transition-state theory with Eckart tunneling on ωB97M-V//ωB97X-D3(BJ) run on gas-phase oxidative addition Rh(C2H4)Cp + CH3OH → RhH(C2H4)(CH3O)Cp (remark: this method missed its lab check on rates; may be far slower at low pressure) finished: log10 of the high-pressure-limit rate constant (cm³ molecule⁻¹ s⁻¹) at 100 °C = -18.5, log10 of the high-pressure-limit rate constant (cm³ molecule⁻¹ s⁻¹) at 200 °C = -17.8, log10 of the high-pressure-limit rate constant (cm³ molecule⁻¹ s⁻¹) at 300 °C = -17.2, log10 of the high-pressure-limit rate constant (cm³ molecule⁻¹ s⁻¹) at 400 °C = -16.8
transition-state theory with Eckart tunneling on PW6B95-D3(BJ)//ωB97X-D3(BJ) run on gas-phase ligand exchange Hf(N(CH3)2)4 + BH3 → HfH(N(CH3)2)3 + BH2N(CH3)2 (remark: not checked against measurements; in ωB97M-V at 300 °C it's limited by collisions, so only an upper bound; overstated, as the saddle lies below the reactants; the pair may be trapped as a complex) finished: log10 of the high-pressure-limit rate constant (cm³ molecule⁻¹ s⁻¹) at 100 °C = -9.2, log10 of the high-pressure-limit rate constant (cm³ molecule⁻¹ s⁻¹) at 200 °C = -9.2, log10 of the high-pressure-limit rate constant (cm³ molecule⁻¹ s⁻¹) at 300 °C = -9.1, log10 of the high-pressure-limit rate constant (cm³ molecule⁻¹ s⁻¹) at 400 °C = -9.1
transition-state theory with Eckart tunneling on PW6B95-D3(BJ)//ωB97X-D3(BJ) run on the gas-phase ligand exchange TiF4 + SiH2Cl2 → TiClF3 + SiH2ClF (remark: not checked against measurements) finished: log10 of the high-pressure-limit rate constant (cm³ molecule⁻¹ s⁻¹) at 100 °C = -22.7, log10 of the high-pressure-limit rate constant (cm³ molecule⁻¹ s⁻¹) at 200 °C = -20.9, log10 of the high-pressure-limit rate constant (cm³ molecule⁻¹ s⁻¹) at 300 °C = -19.7, log10 of the high-pressure-limit rate constant (cm³ molecule⁻¹ s⁻¹) at 400 °C = -18.8
transition-state theory with Eckart tunneling on PW6B95-D3(BJ)//ωB97X-D3(BJ) run on gas-phase silylation Cu(P(CH3)3)Cp + SiH4 → Cu(P(CH3)3)(SiH3) + CpH (remark: not checked against measurements) finished: log10 of the high-pressure-limit rate constant (cm³ molecule⁻¹ s⁻¹) at 100 °C = -29.7, log10 of the high-pressure-limit rate constant (cm³ molecule⁻¹ s⁻¹) at 200 °C = -26.3, log10 of the high-pressure-limit rate constant (cm³ molecule⁻¹ s⁻¹) at 300 °C = -24.0, log10 of the high-pressure-limit rate constant (cm³ molecule⁻¹ s⁻¹) at 400 °C = -22.4
transition-state theory with Eckart tunneling on PW6B95-D3(BJ)//ωB97X-D3(BJ) run on the gas-phase ligand exchange Si(CH3)4 + SiH2Cl2 → SiCl(CH3)3 + SiH2ClCH3 (remark: not checked against measurements) finished: log10 of the high-pressure-limit rate constant (cm³ molecule⁻¹ s⁻¹) at 100 °C = -45.0, log10 of the high-pressure-limit rate constant (cm³ molecule⁻¹ s⁻¹) at 200 °C = -38.6, log10 of the high-pressure-limit rate constant (cm³ molecule⁻¹ s⁻¹) at 300 °C = -34.4, log10 of the high-pressure-limit rate constant (cm³ molecule⁻¹ s⁻¹) at 400 °C = -31.5
transition-state theory with Eckart tunneling on PBE0-D3(BJ)//ωB97X-D3(BJ) run on the gas-phase reaction Hf(CH3O)(MeCp)2(CH3) + cyclo[OSiH2OSiH2] → Hf(OSiH2OSiH2CH3)(CH3O)(MeCp)2, second reactant: a molecular model of a siloxane ring of two Si; surface modeled: silica (remark: not checked against measurements) finished: log10 of the high-pressure-limit rate constant (cm³ molecule⁻¹ s⁻¹) at 100 °C = -20.4, log10 of the high-pressure-limit rate constant (cm³ molecule⁻¹ s⁻¹) at 200 °C = -19.5, log10 of the high-pressure-limit rate constant (cm³ molecule⁻¹ s⁻¹) at 300 °C = -18.8, log10 of the high-pressure-limit rate constant (cm³ molecule⁻¹ s⁻¹) at 400 °C = -18.3
transition-state theory with Eckart tunneling on PBE0-D3(BJ)//ωB97X-D3(BJ) (ωB97X-V for some structures) run on exchange reaction Co(CH2CHCH2)(CO)3(g) + AlCl3(g) → CoCl(CO)3(g) + Al(CH2CHCH2)Cl2(g) (remark: not checked against measurements; needs a change of spin, so may be far slower; overstated, as the saddle lies below the reactants) finished: decadic logarithm of the infinite-pressure rate coefficient in cm³ s⁻¹ molecule⁻¹ for the singlet route at 100 °C = -15.8, decadic logarithm of the infinite-pressure rate coefficient in cm³ s⁻¹ molecule⁻¹ for the singlet route at 200 °C = -14.9, decadic logarithm of the infinite-pressure rate coefficient in cm³ s⁻¹ molecule⁻¹ for the singlet route at 300 °C = -14.9, decadic logarithm of the infinite-pressure rate coefficient in cm³ s⁻¹ molecule⁻¹ for the singlet route at 400 °C = -14.9
transition-state theory with Eckart tunneling on ωB97M-V//ωB97X-D3(BJ) run on the gas-phase ligand exchange Ir(acac)(CO)2 + BCl3 → IrCl(CO)2 + BCl2OC(CH3)(CHC(CH3)(O)), acac: acetylacetonate (remark: not checked against measurements; overstated, as the saddle lies below the reactants) finished: log10 of the high-pressure-limit rate constant (cm³ molecule⁻¹ s⁻¹) at 100 °C = -14.2, log10 of the high-pressure-limit rate constant (cm³ molecule⁻¹ s⁻¹) at 200 °C = -14.4, log10 of the high-pressure-limit rate constant (cm³ molecule⁻¹ s⁻¹) at 300 °C = -14.5, log10 of the high-pressure-limit rate constant (cm³ molecule⁻¹ s⁻¹) at 400 °C = -14.6
transition-state theory with Eckart tunneling on ωB97M-V//ωB97X-D3(BJ) run on gas-phase abstraction Pt(MeCp)(CH3)3 + CH3 → Pt(MeCp)(CH2)(CH3)2 + CH4 (remark: not checked against measurements) finished: log10 of the high-pressure-limit rate constant (cm³ molecule⁻¹ s⁻¹) at 100 °C = -19.4, log10 of the high-pressure-limit rate constant (cm³ molecule⁻¹ s⁻¹) at 200 °C = -18.4, log10 of the high-pressure-limit rate constant (cm³ molecule⁻¹ s⁻¹) at 300 °C = -17.6, log10 of the high-pressure-limit rate constant (cm³ molecule⁻¹ s⁻¹) at 400 °C = -17.0
transition-state theory with Eckart tunneling on PBE0-D3(BJ)//ωB97X-D3(BJ) run on the gas-phase ligand exchange WO2Cl2 + SiH3N(CH3)2 → WO2(N(CH3)2)Cl + SiH3Cl (remark: not checked against measurements) finished: log10 of the high-pressure-limit rate constant (cm³ molecule⁻¹ s⁻¹) at 100 °C = -17.8, log10 of the high-pressure-limit rate constant (cm³ molecule⁻¹ s⁻¹) at 200 °C = -17.5, log10 of the high-pressure-limit rate constant (cm³ molecule⁻¹ s⁻¹) at 300 °C = -17.2, log10 of the high-pressure-limit rate constant (cm³ molecule⁻¹ s⁻¹) at 400 °C = -17.0
transition-state theory with Eckart tunneling on ωB97M-V//ωB97X-D3(BJ) run on gas-phase silylation Pt(MeCp)(CH3)3 + SiH4 → Pt(SiH3)(CH3)3 + MeCpH, MeCpH: 1-methylcyclopentadiene (remark: not checked against measurements) finished: log10 of the high-pressure-limit rate constant (cm³ molecule⁻¹ s⁻¹) at 100 °C = -34.8, log10 of the high-pressure-limit rate constant (cm³ molecule⁻¹ s⁻¹) at 200 °C = -30.5, log10 of the high-pressure-limit rate constant (cm³ molecule⁻¹ s⁻¹) at 300 °C = -27.6, log10 of the high-pressure-limit rate constant (cm³ molecule⁻¹ s⁻¹) at 400 °C = -25.5
transition-state theory with Eckart tunneling on PW6B95-D3(BJ)//ωB97X-D3(BJ) run on exchange reaction SiF4(g) + SiH2Cl2(g) → SiClF3(g) + SiH2ClF(g) (remark: not checked against measurements) finished: log10 of the high-pressure-limit rate constant (cm³ molecule⁻¹ s⁻¹) at 100 °C = -34.7, log10 of the high-pressure-limit rate constant (cm³ molecule⁻¹ s⁻¹) at 200 °C = -30.4, log10 of the high-pressure-limit rate constant (cm³ molecule⁻¹ s⁻¹) at 300 °C = -27.5, log10 of the high-pressure-limit rate constant (cm³ molecule⁻¹ s⁻¹) at 400 °C = -25.4
transition-state theory with Eckart tunneling on r2SCAN-D4//ωB97X-D3(BJ) run on gas-phase conversion of SiH2I2 to SiH2IOCH3 via protonolysis by CH3OH with release of HI (remark: the same calculation in ωB97M-V missed its lab check on rates; a lower saddle may exist) finished: log10 of the high-pressure-limit rate constant (cm³ molecule⁻¹ s⁻¹) at 100 °C = -20.8, log10 of the high-pressure-limit rate constant (cm³ molecule⁻¹ s⁻¹) at 200 °C = -19.5, log10 of the high-pressure-limit rate constant (cm³ molecule⁻¹ s⁻¹) at 300 °C = -18.6, log10 of the high-pressure-limit rate constant (cm³ molecule⁻¹ s⁻¹) at 400 °C = -17.9
transition-state theory with Eckart tunneling on PBE0-D3(BJ)//ωB97X-D3(BJ) run on gas-phase reaction HF + cyclo[OSiH2OSiH2OSiH2] → HOSiH2OSiH2OSiH2F, second reactant: a molecular model of a siloxane ring of three Si; surface modeled: silica (remark: not checked against measurements) finished: log10 of the high-pressure-limit rate constant (cm³ molecule⁻¹ s⁻¹) at 100 °C = -21.3, log10 of the high-pressure-limit rate constant (cm³ molecule⁻¹ s⁻¹) at 200 °C = -19.5, log10 of the high-pressure-limit rate constant (cm³ molecule⁻¹ s⁻¹) at 300 °C = -18.2, log10 of the high-pressure-limit rate constant (cm³ molecule⁻¹ s⁻¹) at 400 °C = -17.3
transition-state theory with Eckart tunneling on ωB97M-V//ωB97X-D3(BJ) run on the gas-phase oxidative addition IrH(CO)3 + HCl → IrH2Cl(CO)3 (remark: this method missed its lab check on rates; may be far slower at low pressure) finished: log10 of the high-pressure-limit rate constant (cm³ molecule⁻¹ s⁻¹) at 100 °C = -18.8, log10 of the high-pressure-limit rate constant (cm³ molecule⁻¹ s⁻¹) at 200 °C = -17.6, log10 of the high-pressure-limit rate constant (cm³ molecule⁻¹ s⁻¹) at 300 °C = -16.8, log10 of the high-pressure-limit rate constant (cm³ molecule⁻¹ s⁻¹) at 400 °C = -16.2
transition-state theory with Eckart tunneling on ωB97M-V//ωB97X-D3(BJ) run on the gas-phase silylation MoH2Cp2 + SiH4 → MoH2(SiH3)Cp + CpH (remark: not checked against measurements; part of the path wasn't followed, so the barrier may be higher; needs a change of spin, so may be far slower) finished: decadic logarithm of the infinite-pressure rate coefficient in cm³ s⁻¹ molecule⁻¹ for the singlet route at 100 °C = -40.3, decadic logarithm of the infinite-pressure rate coefficient in cm³ s⁻¹ molecule⁻¹ for the singlet route at 200 °C = -33.1, decadic logarithm of the infinite-pressure rate coefficient in cm³ s⁻¹ molecule⁻¹ for the singlet route at 300 °C = -29.1, decadic logarithm of the infinite-pressure rate coefficient in cm³ s⁻¹ molecule⁻¹ for the singlet route at 400 °C = -26.6